Computed values

Al3Ta (I4/mmm, no. 139), D022 lattice held at a constant hydrostatic pressure of 8 GPa and strained in tension along [100], other stresses relaxed, stress and strain counted from the state at pressure | DFT (r2SCAN) | strain enthalpy (at 1% tensile strain) 1.2 meV/atom | strain enthalpy (at 2.5% tensile strain) 7.2 meV/atom | strain enthalpy (at 5% tensile strain) 28.3 meV/atom | strain enthalpy (at 7.5% tensile strain) 62.2 meV/atom | strain enthalpy (at 10% tensile strain) 106.9 meV/atom | strain enthalpy (at 12.5% tensile strain) 159.9 meV/atom